Calculated properties

Bi on Nb's site in amorphous NbN, mean over sites
functional: r2SCAN meta-GGA
remark: not checked against measurements; a learned potential made the glass; sites were chosen for an easy hop of the host's atom
energy barrier for hopping into an adjacent Nb vacancy: 0.72 eV